DFT results

BaPd2As2 (P4/mmm) by DFT-LDA => density of states within about 0.4 eV of the Fermi energy 0.560 states/eV per atom
ordered Ta0.5Nb0.5Al3 (C2/m), Hg_Al center (next to 8 Al, 3 Nb and 1 Ta), 1 in 18 by DFT (PBEsol) => density of states within about 0.4 eV of the Fermi energy 0.222 states/eV per atom
TiSb2 (I4/mcm) by r2SCAN meta-GGA (remark: doubtful: the average over energy may be far from the value at the Fermi level itself, and can even change the other way) => density of states within about 0.4 eV of the Fermi energy 0.379 states/eV per atom
Sn3C2Ge (P63mc), Ga substituting for Sn (next to 4 C), 5.56% Ga by DFT-LDA => density of states within about 0.4 eV of the Fermi energy 0.140 states/eV per atom